Simulation summary

Within TASK, a regular C-C bond with added F near the interface of SiO2 on the polar faces of 4H-SiC (model 4) (1.1 Å into the 4H-SiC from interface 1, the Si face, (0001), of 4H-SiC against SiO2) (remark: one site in one model; shallow levels aren't counted; the passivant doesn't stay bonded at the defect; the defect moves or rebonds away from this site) is found to have a stable charge with the Fermi level at the VBM of 4H-SiC of 1 e and a stable charge with the Fermi level at the CBM of 4H-SiC of -1 e.